DFT results

Task: estimate the rev-vdW-DF2 result for the band of the C-H stretch of CH3 bonded to Mo and Si (the 2nd highest in wavenumber of 3 such; one mode per cell) at the reacting site before the step F* + SiMe3* → SiMe3F (earlier: SiMe3F dissociates at its bond to F) on bare Mo(110) (1.1 nm² cell) (remark: such values missed their lab check in r2SCAN+rVV10).
Answer: harmonic frequency ω 2598 cm^-1

Task: estimate the rev-vdW-DF2 result for the band of the O-H stretch of weakly hydrogen-bonded OH bonded to Si (the lower in wavenumber of 2 such; one mode per cell) at the reacting site before the step O-H* + Ir(MeCp)(chd) → O-Ir(chd)* + MeCpH (chd = 1,3-cyclohexadiene) on α-cristobalite SiO2(101) surface with 4.9 single silanol groups per nm² (A_cell = 1.6 nm²) (remark: such values missed their lab check in r2SCAN+rVV10).
Answer: harmonic frequency ω 3540 cm^-1

Q: What does r2SCAN+rVV10 give for the band of the antisymmetric Si-N stretch of NH bonded to two Si (one mode per cell) at the reacting site after the step N-H* + SiCl4 → N-SiCl3* + HCl on β-Si3N4(0001) (NH2: 6.0 nm⁻², NH: 6.0 nm⁻²) (A_cell = 1.5 nm²) (remark: such values missed their lab check in r2SCAN+rVV10; the product may have lower forms)?
A: The harmonic frequency ω is 1046 cm^-1.

Task: estimate the r2SCAN+rVV10 result for the band of the umbrella of CH3 bonded to Si (3 modes per cell) at the reacting site before the step O-SiMe3* + Al2Me6 → O-Al2Me5* + SiMe4 (earlier: SiMe3(NMe2) binds at O-H and loses NMe2 as HNMe2) on hydroxylated α-Al2O3(0001), with 15.3 bridging OH per nm² (1.4 nm² cell) (remark: such values missed their lab check in r2SCAN+rVV10).
Answer: intensity-weighted centroid of the harmonic frequencies 1246 cm^-1 and harmonic wavenumber after deuteration (H → D) 992 cm^-1

Q: What does r2SCAN give for Ca on Ga's site next to interstitial F in wurtzite GaN (P63mc) (charge -2, Cs symmetry, local vibrational mode: the 4th highest of 8 found about its light atoms, mostly of atoms other than the defect's F, in a phonon gap) (remark: its lab check passed, but had no case like this; further local modes may be missing)?
A: The harmonic frequency ω is 511 cm^-1.

Q: What does r2SCAN give for the complex formed by a N-for-O substitution and an O monovacancy in cubic Y2O3 (charge 0, C1 symmetry, local vibrational mode: the only one, mainly a stretch of Y-N) (remark: its lab check passed, but had no case like this; may lie within the host's longitudinal optical band)?
A: The harmonic frequency ω is 645 cm^-1 and the harmonic vibrational frequency with the defect's ¹⁴N replaced by ¹⁵N is 631 cm^-1.

Q: What does r2SCAN+rVV10 give for the band of the bend of OH bonded to Ga and Mo (mixed with the Mo-Cl stretch of Cl bonded to Mo; the lower in wavenumber of 2 such; one mode per cell) at the reacting site after the step O-H* + MoO2Cl2 → O-MoO2Cl* + HCl on amorphous InGaZnO4 surface carrying 6.9 × 10¹⁴ OH/cm² (A_cell = 1.2 nm²) (remark: such values missed their lab check in r2SCAN+rVV10; one small patch, and a learned potential made the glass; the product may have lower forms; less sure, as it couples to atoms that were held)?
A: The harmonic frequency ω is 407 cm^-1.

Q: What does rev-vdW-DF2 give for the band of the antisymmetric C-H stretch of CH3 bonded to C (4 modes per cell) at the reacting site after the step ZnEt* → Zn* + Et* (earlier: ZnEt2 dissociates at its bond to Et) on bare ruthenium (0001) substrate (A_cell = 1.0 nm²) (remark: such values missed their lab check in r2SCAN+rVV10; the product may have lower forms)?
A: The intensity-weighted centroid of the harmonic frequencies is 2979 cm^-1.

Q: What does PBEsol give for the band of the bend of OH bonded to two Hf (the 3rd highest in wavenumber of 3 such; 3 modes per cell) at the reacting site before the step O-H* + MoO2Cl2 → O-MoO2Cl* + HCl on hydroxylated m-HfO2(001) (7.6 μ-OH per nm²) (A_cell = 1.1 nm²) (remark: such values missed their lab check in r2SCAN+rVV10; less sure, as it couples to atoms that were held)?
A: The intensity-weighted centroid of the harmonic frequencies is 699 cm^-1.

Task: estimate the RPBE at r2SCAN's lattice result for the complex formed by a N-for-P substitution and H at an interstitial site in ZB InP (charge 0, C3v symmetry, local vibrational mode: the highest of 4, mainly a stretch of N-H).
Answer: harmonic vibrational frequency (64-site supercell, single k-point) 3036 cm^-1

Q: What does r2SCAN give for the complex formed by a B-for-Mg substitution and a F-for-O substitution in cubic MgO (Fm-3m, no. 225) (charge +2, Cs symmetry, local vibrational mode: the 3rd highest of 4, mostly of atoms other than the defect's B and F) (remark: its lab check passed, but had no case like this)?
A: The harmonic frequency ω is 864 cm^-1 and the ω_harm (defect B: ¹¹B → ¹⁰B) is 866 cm^-1.

Q: What does r2SCAN give for N on O's site next to Zn on Ga's site in β-Ga2O3 (C2/m) (charge +3, at a 4-fold site of Ga and a 3-fold site of O, C1 but nearly Cs symmetry, local vibrational mode: the 2nd highest of 2, an asymmetric O-N-O stretch) (remark: its lab check passed, but had no case like this; may lie within the host's longitudinal optical band)?
A: The harmonic frequency ω is 834 cm^-1 and the harmonic vibrational frequency with the defect's ¹⁴N replaced by ¹⁵N is 822 cm^-1.